Calculated properties

Compound & System & Method & Remark & Theoretical smallest direct gap [eV] \\
\hline
CdI2 (cadmium iodide) & ultrathin sheet, bilayer, one layer rotated by 180°, I directly above I & PBE+D3(BJ) & - & 2.550 \\
SnSe2 (tin selenide) & ultrathin sheet, two monolayers in the same orientation, selenium above selenium & HSE06@PBE & - & 1.652 \\
Bi2Te2Se & ultrathin sheet & PBE+D3(BJ) & - & 1.227 \\
ordered In0.5Ga0.5Te & ultrathin sheet, bilayer, parallel stacking, Te above a hollow site & HSEsol & - & 1.491 \\
BiSbSe3 & sheet, two layers, turned 180°, Se over Sb & HSE & - & 0.874 \\
ordered InSe0.5S0.5 & ultrathin sheet, 180°-twisted bilayer with Se in the hollow position & HSE & - & 2.000 \\
GeSb2Te4 & sheet & HSE & - & 0.727 \\
CdF2 & sheet, two layers, parallel, F over a deeper F & DFT-LDA & - & 3.208 \\
WSTe & ultrathin sheet, bilayer, 0° twist, S atop W & HSE & - & 1.072 \\
GeScSbSe4 & ultrathin sheet, bilayer, 0° twist, Se atop Sc & DFT-LDA & doubtful: the gap is so narrow that the bands may be crossed or inverted & 0.115 \\
ScGaS3 (scandium gallium sulfide) & ultrathin sheet & HSE & - & 2.066 \\
PtSSe & ultrathin sheet, double layer, interlayer rotation 180°, Se at the S top site & HSE & - & 1.671 \\
Hf2N2IBr & ultrathin sheet, double layer, interlayer rotation 180°, I at the N top site & HSE06@PBE & - & 2.815 \\
ordered In0.5Ga0.5Se & ultrathin sheet, bilayer, one layer rotated by 180°, Se directly above Se & HSEsol & - & 2.037 \\
HfSSe & ultrathin sheet & GGA-PBE & - & 1.590 \\
GaS & sheet, two layers, parallel, S over Ga & HSE06@PBE & - & 3.112 \\
WSSe & ultrathin sheet, bilayer, parallel stacking, Se above a hollow site & DFT-LDA & - & 1.272 \\
Sb2SeTe2 & ultrathin sheet, double layer, no relative rotation, selenium above deeper-lying tellurium & HSE06@PBE & - & 0.637 \\
ZrNBr & sheet, two layers, turned 180°, Br over Br & DFT-LDA & - & 1.940 \\
CdCl2 (cadmium chloride) & ultrathin sheet, bilayer, one layer rotated by 180°, Cl directly above Cl & MS2 & - & 4.316 \\
VPO3 & ultrathin sheet & GGA-PBE & doubtful: a missing or small moment may come from starting with too little spin, or none & 0.200 \\
MoSe2 (molybdenum selenide) & ultrathin sheet, 180°-twisted bilayer with Se in the hollow position & DFT-LDA & - & 1.608 \\
ZrSSe & ultrathin sheet & LDA (VWN) & - & 1.149 \\
CaCl2 (calcium chloride) & ultrathin sheet & PBEsol+D3(BJ) & - & 6.024 \\